{"compound": "AlN", "system": "zinc–vacancy defect pair (Zn_Al–V_N), charge -1, spin 1/2, about Cs symmetry, nucleus: Al with 3 N at 1.88 to 1.91 Å, with the most spin", "method": "r2SCAN on HSE06 geometries", "remark": "the isotropic part lacks core polarization", "²⁷Al Fermi contact coupling A_iso [MHz]": 299, "axial part b of the aluminum-27 hyperfine interaction (A∥ = A_iso + 2b) [MHz]": 18.5}
{"compound": "HfZrO₄", "space_group": "Pc", "system": "aluminum–tungsten defect pair (Al_Hf–W_Hf), polar orthorhombic phase, Hf and Zr in alternate (001) planes, charge -2, spin 3/2, about C1 symmetry, nucleus: Zr with 7 O at 2.04 to 2.24 Å, 3.39 Å from the atom with the most spin", "method": "HSE06", "remark": "hardly checked against measurements for such a metal; the isotropic part lacks core polarization", "⁹¹Zr dipolar hyperfine term T (A∥ = a_iso + 2T) [MHz]": 0.28}
{"compound": "argutite (GeO₂)", "system": "arsenic–vacancy defect pair (As_Ge–V_Ge), charge -2, spin 1/2, about C1 symmetry, nucleus: O with 2 Ge at 1.77 Å, 2.78 Å from the atom with the most spin", "method": "DD-PBE0 on HSE06 geometries", "remark": "the sign means little, as η is near 1", "quadrupolar coupling constant χ of oxygen-17 [MHz]": -7.01}
{"compound": "interstitial H atom in the vicinity of the a-HfO₂/a-In₂O₃ interface", "system": "0.6 Å inside a-In₂O₃ from interface 1, coordinated by 1 O (q = +1) or by 2 Hf and 1 In (q = -1)", "method": "HSE06", "remark": "one site in one model", "net magnetic moment (spin only) in charge state -1 [Bohr magnetons]": 0.00, "closest-neighbor bond length of the H atom, to In, charge state -1 [Å]": 1.918, "net atomic charge on the H atom from IAO population analysis, charge state -1 [e]": -0.24}